DFT results

LC-ωPBE-D3(BJ)/SMD//B3LYP-D4 gives the aqueous cleavage of the Hf-O bond of HfF3-OSi(OH)3 (a cluster model of a silicate of Hf) by acid hydrolysis with H3O⁺ (3 further explicit waters, etchant at 1 mol/L, hydrolysis) (remark: this method missed its lab check; B3LYP-D4 and ωB97M-V disagree, so the saddle may be misplaced; the metal has fewer neighbors than in many solids, so may react far more easily than its film; the metal may hold too few waters; ωB97M-V's barriers on metals are below measured ones; forms with a further bridge, which can be much lower, were left out) a ΔG‡ at 25 °C (maximum rise in G from the reactants or any prior minimum) of 19.5 kJ/mol and a lg(k/s⁻¹) per bond from Eyring theory at 25 °C and c(etchant) = 1 mol/L of 9.4.
HISS predicts that a near-interface N-Ga3 dangling bond for Al₂SiO₅ on GaN(0001) (1.0 Å into the GaN from interface 2, the N face, (000-1), of GaN against Al2SiO5, total charge 0, reaction: N-H → bare N + H on a nearby anion) (remark: one path at one site in one model; the products have a lower arrangement; not checked against measurements) has a barrier height for the reverse reaction of 0.11 eV and a ΔE_rxn of 1.82 eV.
PBEsol ΔSCF on r2SCAN+rVV10 geometries gives a surface Zn atom (bonded to 4 O; 1.3 Å below the adsorbate-free surface's top heavy atom) beside the adsorbed product of the step OH* + H2O2 → OOH* + H2O on hydroxylated wurtzite ZnO(0001), with 5.6 bridging OH per nm² (coverage 0.92 per nm²) (remark: the slab has an unscreened polarization field; the slab's own field lowers the top's lines by roughly 0.2 eV against the substrate's; its calibration, in a metal, may not carry over; the product may have lower forms) a Zn 2p3/2 core-level binding energy (CLBE, from the surface's pre-adsorption vacuum level, aligned to one measured peak) of 1024.69 eV.
r2SCAN predicts that Os on Al's site in wurtzite AlN (P63mc) (net spin 2 μB at charge -1 and 3 μB at charge -2) has a configuration coordinate displacement ΔQ for the -1/-2 transition of 9.19 amu^½ Å and a maximum atomic displacement between charge states -1 and -2 of 0.61 angstrom.